{"formula": "In-Zn-O in the amorphous phase (In:Zn at. ratio 1:1)", "case": "O atom (bonded to 2 In and 2 Zn at 1.97 to 2.36 Å), quenched structure 6, no defects", "xc": "HSE06 on r2SCAN geometries", "remark": "such values missed their lab check; a learned potential made the glass", "¹⁷O quadrupole coupling constant (C_Q) [MHz]": 2.97}
{"formula": "Ca2Pt2Cd", "sg": "Immm, orthorhombic", "xc": "RPBE", "remark": "not checked against measurements", "Fermi surface area (both spin channels included) [Å⁻²]": 20.2, "Fermi velocity averaged over the Fermi surface [×10⁵ m/s]": 7.38, "electronic density of states at the Fermi energy, N(EF) [states/(eV atom)]": 0.428}
{"formula": "α-Al2O3", "sg": "R-3c", "case": "Mg on Al's site next to Y on Al's site, charge +1, spin 1, about C1 symmetry, nucleus: O with 3 Al at 1.88 to 2.13 Å, with the most spin", "xc": "DFT-HSE06", "atomic p spin population ρp (PAW sphere) [electrons]": 0.603}
{"formula": "orthorhombic (Pca2_1) Hf0.5Zr0.5O2(001) ferroelectric capacitor with Ta(110) electrodes at zero bias", "case": "8 cation planes thick, ordered alloy, bcc Ta strained to fit the film, abrupt single-domain model, polarization counted from cubic fluorite, polarized from bottom to top, with one O moved from the film's outermost layer into the electrode at the bottom interface, one per 79 Å², neutral cell, planes counted from the interface that the polarization points away from", "xc": "r2SCAN+rVV10", "remark": "not checked against measurements", "local cation–anion polar displacement normal to the interface at cation plane 2 [Å]": 0.33, "local cation–anion polar displacement normal to the interface at cation plane 3 [Å]": 0.32, "local cation–anion polar displacement normal to the interface at cation plane 4 [Å]": 0.32, "local cation–anion polar displacement normal to the interface at cation plane 5 [Å]": 0.32, "local cation–anion polar displacement normal to the interface at cation plane 6 [Å]": 0.33, "local cation–anion polar displacement normal to the interface at cation plane 7 [Å]": 0.33}